First-principles data

| crystal | symmetry | theory | bulk/shear modulus ratio | longitudinal sound velocity v_L [km/s] | transverse speed of sound [km/s] | average acoustic velocity [km/s] | T_Debye [K] | κ_L,min [W m-1 K-1] |
|---|---|---|---|---|---|---|---|---|
| C₂₈H₂₄CoN₁₈ | No. 2 | r2SCAN+rVV10 | 2.98 | 3.93 | 1.89 | 2.13 | 295 | 0.93 |